Computed values

diffusion of the interstitial B along the Σ3 (112)[1-10] symmetric tilt grain boundary in CsCl-type RuAl was studied in RPBE (remark: not checked against measurements), where its segregation energy relative to the same defect in bulk RuAl (negative = favourable) equals -1.28 eV.